DFT results

At the MACE-MPA-0 (machine-learned potential) level, Rh7Co (Fm-3m) (remark: not the ground state) shows an E_form of 0.03 eV atom⁻¹.